Computed values

DFT-PBEsol gives the band of the bend of OH bonded to Si (the highest in wavenumber of 3 such; one mode per cell) at the reacting site after the step O-H* + Hf(OMe)4 → O-Hf(OMe)3* + MeOH on α-cristobalite SiO2(101) with 4.9 single silanols per nm² (1.6 nm² cell) (remark: such values missed their lab check in r2SCAN+rVV10; the product may have lower forms) a harmonic wavenumber of 1086 cm-1.

r²SCAN+rVV10 predicts that a gain peak (mostly the antisymmetric C-H stretch of CH3 bonded to Si) in the infrared difference spectrum (after less before, reacting groups only, field normal to the surface, 20 cm-1 line width) of the step SiH3CH3(g) → SiH2CH3* + H* (at the two atoms of one dimer (bare Ge and bare Ge)) on H/Si(001)-(2×1) (fully covered apart from the reacting sites) (2.4 nm² per periodic cell) (remark: the product may have lower forms) has a harmonic wavenumber of 3098 cm-1.